Calculated properties

* Si(001) slab with 1 extra Ge, 3 extra O and 1 missing Si (model 127378): r2SCAN energy relative to the starting structure -5.09 eV